DFT results

Compound	Space group	System	Functional	Remark	Result
wurtzite AlN	P63mc	vanadium (V, which isn't a vacancy) on Al's site, charge +1, spin 1/2, about Cs symmetry, nucleus: Al with 4 N at 1.87 to 1.93 Å, 3.07 Å from the atom with the most spin, mean of 2 alike	HSE06	sensitive to the k-mesh	²⁷Al quadrupolar coupling constant 5.95 MHz; EFG asymmetry parameter η 0.22; net spin within the atom's Voronoi cell 0.004 electrons; PAW-sphere s spin population of the atom 0.002 electrons; l = 1 component of the spin population in the atom's PAW sphere 0.002 electrons
corundum (alumina)	-	substitutional silicon impurity at the aluminum site next to a substitutional yttrium impurity at the aluminum site, charge 0, spin 1/2, about C3 symmetry, nucleus: Al with 6 O at 1.77 to 2.11 Å, 2.91 Å from the atom with the most spin, mean of 3 alike	r2SCAN on HSE06 geometries	this charge is never the stable one	²⁷Al quadrupolar coupling constant -7.88 MHz; net spin within the atom's Voronoi cell -0.001 electrons